Calculated properties

formula; space group; system; theory; result
Al2Co5Mn; I4/mmm, #139; double counting: fixed, kelvin: 600; r2SCAN+DMFT at 600 K with a fixed double counting, paramagnetic; "paramagnetic DMFT band gap 0.0 eV; largest long-time local moment (z component, paramagnetic DMFT) 3.16 μB; largest single-axis instantaneous local moment from dynamical mean-field theory 3.42 μB"
HfMnGe; P-62m; double counting: fixed, kelvin: 600; r2SCAN+DMFT at 600 K with a fixed double counting, paramagnetic; "paramagnetic DMFT band gap 0.0 eV; largest single-axis instantaneous local moment from dynamical mean-field theory 2.46 μB"
Ca2CoTeO6; P21/c; double counting: following, kelvin: 600; r2SCAN+DMFT at 600 K, paramagnetic; "paramagnetic DMFT band gap 3.2 eV; largest long-time local moment (z component, paramagnetic DMFT) 2.85 μB; largest single-axis instantaneous local moment from dynamical mean-field theory 2.88 μB"
Rh2Mn4As3; Amm2, #38; double counting: fixed, kelvin: 600; r2SCAN+DMFT at 600 K with a fixed double counting, paramagnetic; "paramagnetic DMFT band gap 0.0 eV; largest long-time local moment (z component, paramagnetic DMFT) 3.68 μB; largest single-axis instantaneous local moment from dynamical mean-field theory 3.82 μB"